First-principles data

ferroelectric orthorhombic HfO$_{2}$, Ti$_{\mathrm{Hf}}$–Zr$_{\mathrm{Hf}}$ pair, charge -2, spin 1, about C1 symmetry, nucleus: Hf with 7 O at 2.06 to 2.23 Å, 3.38 Å from the atom with the most spin / DD-PBE0 on HSE06 geometries (remark: the electron may be partly the host's own) / Voronoi atomic spin population ρ 0.010 electrons
4H-SiC, S$_{\mathrm{C}}$–O$_{\mathrm{i}}$ pair, 4H polytype, charge +1, spin 1/2, on the quasi-cubic site of C, about C1 symmetry, nucleus: Si with 1 O at 1.78 Å and 4 C at 1.90 to 1.95 Å, 1.9 Å from the atom with the most spin / r2SCAN on HSE06 geometries (remark: this charge is never the stable one) / Voronoi atomic spin population ρ -0.009 electrons